Calculated properties

We ran optB88-vdW on Fe4HfSi3 (P4/mmm, no. 123) (biaxially strained by -3% in the (001) plane) (remark: doubtful: the average over energy may be far from the value at the Fermi level itself, and can even change the other way) and found that its density of states within about 0.2 eV of the Fermi energy is 0.364 states/eV per atom.